Simulation summary

- Sn3IrF3 (R-3c): r2SCAN+rVV10 ¹¹⁹Sn Mössbauer quadrupole splitting ΔE_Q 5.67 mm/s